crystal & space group & case & functional & remark & result \\
\hline
hexagonal La$_{2}$O$_{3}$ & - & interstitial O (O$_{i}$), lowest-energy configuration for each charge state & HSE & not checked against measurements & P$_{min}$ (q = 0), lowest principal value of the elastic dipole tensor P$_{ij}$ (P > 0 for expansion) 6.6 eV; P$_{2}$ (q = 0), elastic dipole tensor eigenvalue with P$_{1}$ ≤ P$_{2}$ ≤ P$_{3}$ (positive for expansion) 10.7 eV; largest principal value of the elastic dipole tensor in charge state 0 (positive for lattice expansion) 15.4 eV \\
Mo & Im$\bar{3}$m & substitutional S dopant (S$_{Mo}$) & RPBE & the same calculation in PBEsol missed its lab check & lowest principal value of the force dipole tensor (positive when it dilates the crystal) -4.3 eV; intermediate eigenvalue of the elastic dipole tensor (positive for lattice expansion) -3.7 eV; largest principal value of the elastic dipole tensor (positive for lattice expansion) -3.7 eV \\
anatase TiO$_{2}$ & - & N–N complex (N$_{O}$–N$_{O}$), lowest-energy configuration for each charge state & DD-r2SCAN & the pair may not be bound; not checked against measurements & min eig(P$_{ij}$), elastic dipole tensor, q = -2, E$_{F}$ − E$_{VBM}$ = 0 (positive for expansion) 1.7 eV; elastic dipole P$_{mid}$ (intermediate eigenvalue, positive for outward expansion of the crystal), charge -2, E$_{F}$ = VBM 10.1 eV; elastic dipole tensor, max. principal value (q = -2, E$_{F}$ at VBM, > 0 for expansion) 10.3 eV \\
4H-SiC & P63mc & interstitial W, in its lowest form at each charge & DD-r2SCAN & not checked against measurements & min eig(P$_{ij}$), elastic dipole tensor, q = +1, E$_{F}$ − E$_{VBM}$ = 0 (positive for expansion) 10.7 eV; elastic dipole P$_{mid}$ (intermediate eigenvalue, positive for outward expansion of the crystal), charge +1, E$_{F}$ = VBM 28.5 eV; elastic dipole tensor, max. principal value (q = +1, E$_{F}$ at VBM, > 0 for expansion) 28.5 eV \\
theta-TaN & P-6m2 & Ag on Ta's site & RPBE & not checked against measurements & lowest principal value of the force dipole tensor (positive when it dilates the crystal) -1.4 eV; intermediate eigenvalue of the elastic dipole tensor (positive for lattice expansion) 9.0 eV; largest principal value of the elastic dipole tensor (positive for lattice expansion) 9.0 eV \\
alpha-Al$_{2}$O$_{3}$ & - & Hf-on-Al substitution (Hf$_{Al}$), lowest-energy configuration for each charge state & HSE & not checked against measurements & min eig(P$_{ij}$), elastic dipole tensor, q = +1, E$_{F}$ − E$_{VBM}$ = 0 (positive for expansion) 14.9 eV; elastic dipole P$_{mid}$ (intermediate eigenvalue, positive for outward expansion of the crystal), charge +1, E$_{F}$ = VBM 14.9 eV; elastic dipole tensor, max. principal value (q = +1, E$_{F}$ at VBM, > 0 for expansion) 19.4 eV \\
diamond cubic Si & Fd-3m & Al on Si's site next to Al on Si's site, in its lowest form at each charge & HSE & - & min eig(P$_{ij}$), elastic dipole tensor, q = -1, E$_{F}$ − E$_{VBM}$ = 0 (positive for expansion) 2.0 eV; elastic dipole P$_{mid}$ (intermediate eigenvalue, positive for outward expansion of the crystal), charge -1, E$_{F}$ = VBM 9.2 eV; elastic dipole tensor, max. principal value (q = -1, E$_{F}$ at VBM, > 0 for expansion) 9.2 eV \\
Si2N2O & Cmc21 & Cu on Si's site, in its lowest form at each charge & HSE & the supercell may bias an open shell's anisotropy; not checked against measurements & min eig(P$_{ij}$), elastic dipole tensor, q = -2, E$_{F}$ − E$_{VBM}$ = 0 (positive for expansion) 8.6 eV; elastic dipole P$_{mid}$ (intermediate eigenvalue, positive for outward expansion of the crystal), charge -2, E$_{F}$ = VBM 11.1 eV; elastic dipole tensor, max. principal value (q = -2, E$_{F}$ at VBM, > 0 for expansion) 17.9 eV \\
wurtzite GaN & P6$_{3}$mc & Be-on-Ga substitution (Be$_{Ga}$), lowest-energy configuration for each charge state & HSE & not checked against measurements & P$_{min}$ (q = 0), lowest principal value of the elastic dipole tensor P$_{ij}$ (P > 0 for expansion) -5.7 eV; P$_{2}$ (q = 0), elastic dipole tensor eigenvalue with P$_{1}$ ≤ P$_{2}$ ≤ P$_{3}$ (positive for expansion) -5.7 eV; largest principal value of the elastic dipole tensor in charge state 0 (positive for lattice expansion) -1.2 eV \\
CuAu-I ordered InGaAs2 & P-4m2 & vacancy of In, an ordered alloy, in its lowest form at each charge & HSEsol & not checked against measurements & min eig(P$_{ij}$), elastic dipole tensor, q = -1, E$_{F}$ − E$_{VBM}$ = 0 (positive for expansion) -16.0 eV; elastic dipole P$_{mid}$ (intermediate eigenvalue, positive for outward expansion of the crystal), charge -1, E$_{F}$ = VBM -16.0 eV; elastic dipole tensor, max. principal value (q = -1, E$_{F}$ at VBM, > 0 for expansion) -4.5 eV \\
monoclinic ZrO$_{2}$ & - & F–N complex (F$_{O}$–N$_{O}$), lowest-energy configuration for each charge state & DD-r2SCAN & the pair may not be bound; the supercell may bias an open shell's anisotropy; not checked against measurements & min eig(P$_{ij}$), elastic dipole tensor, q = +3, E$_{F}$ − E$_{VBM}$ = 0 (positive for expansion) -1.9 eV; elastic dipole P$_{mid}$ (intermediate eigenvalue, positive for outward expansion of the crystal), charge +3, E$_{F}$ = VBM 8.0 eV; elastic dipole tensor, max. principal value (q = +3, E$_{F}$ at VBM, > 0 for expansion) 11.0 eV \\
rutile GeO$_{2}$ & - & Si–vacancy complex (Si$_{Ge}$–V$_{Ge}$), lowest-energy configuration for each charge state & r²SCAN & the supercell may bias an open shell's anisotropy; not checked against measurements & min eig(P$_{ij}$), elastic dipole tensor, q = -3, E$_{F}$ − E$_{VBM}$ = 0 (positive for expansion) -4.2 eV; elastic dipole P$_{mid}$ (intermediate eigenvalue, positive for outward expansion of the crystal), charge -3, E$_{F}$ = VBM 5.3 eV; elastic dipole tensor, max. principal value (q = -3, E$_{F}$ at VBM, > 0 for expansion) 9.1 eV \\
diamond-cubic Ge & Fd-3m & Cu on Ge's site, in its lowest form at each charge & DD-r2SCAN & the spin is unsure & min eig(P$_{ij}$), elastic dipole tensor, q = -1, E$_{F}$ − E$_{VBM}$ = 0 (positive for expansion) -9.2 eV; elastic dipole P$_{mid}$ (intermediate eigenvalue, positive for outward expansion of the crystal), charge -1, E$_{F}$ = VBM 1.6 eV; elastic dipole tensor, max. principal value (q = -1, E$_{F}$ at VBM, > 0 for expansion) 1.6 eV \\
hafnon (HfSiO$_{4}$) & - & Na interstitial (Na$_{i}$), lowest-energy structure on the migration pathway & HSE & not checked against measurements & min eig(P$_{ij}$), elastic dipole tensor, q = +1, E$_{F}$ − E$_{VBM}$ = 0 (positive for expansion) 3.5 eV; elastic dipole P$_{mid}$ (intermediate eigenvalue, positive for outward expansion of the crystal), charge +1, E$_{F}$ = VBM 10.8 eV; elastic dipole tensor, max. principal value (q = +1, E$_{F}$ at VBM, > 0 for expansion) 17.3 eV \\
ordered Hf$_{0.5}$Zr$_{0.5}$O$_{2}$ & Pc & W–H complex (W$_{Hf}$–H$_{i}$), ordered phase of the alloy, minimum-energy defect configuration at each q & HSE & the supercell may bias an open shell's anisotropy; not checked against measurements & min eig(P$_{ij}$), elastic dipole tensor, q = +1, E$_{F}$ − E$_{VBM}$ = 0 (positive for expansion) -5.7 eV; elastic dipole P$_{mid}$ (intermediate eigenvalue, positive for outward expansion of the crystal), charge +1, E$_{F}$ = VBM 0.0 eV; elastic dipole tensor, max. principal value (q = +1, E$_{F}$ at VBM, > 0 for expansion) 1.9 eV \\
MgO & Fm$\bar{3}$m & Ge interstitial (Ge$_{i}$), lowest-energy structure on the migration pathway & GGA-PBEsol & not checked against measurements & P$_{min}$ (q = 0), lowest principal value of the elastic dipole tensor P$_{ij}$ (P > 0 for expansion) 31.6 eV; P$_{2}$ (q = 0), elastic dipole tensor eigenvalue with P$_{1}$ ≤ P$_{2}$ ≤ P$_{3}$ (positive for expansion) 31.6 eV; largest principal value of the elastic dipole tensor in charge state 0 (positive for lattice expansion) 46.0 eV \\